First-principles data

We ran r²SCAN molecular dynamics on the recoil ejection of N from the surface of free monolayer of h-BN (kick 50° from the outward normal at a random open azimuth to the N atom, which has 3 N-B bonds to the surface and is outermost, 4.06 nm² cell at 0 K) (remark: not checked against measurements) and found that its outward kinetic energy left to the N once it has escaped (estimated after a recoil of 21.58 eV) is 1.02 eV, its outward kinetic energy left to the N once it has escaped (estimated after a recoil of 22.62 eV) is 2.50 eV and its outward kinetic energy left to the N once it has escaped (estimated after a recoil of 29.2 eV) is 8.95 eV.